## trigonal Ba6Ca2O18Se3Zn (P-3m1)
HSE06 results
calculated band-gap energy: 2.58 eV

## RbPrF4 (Pnma)
HSE06 results
remark: 4f levels left out
calculated band-gap energy: 9.23 eV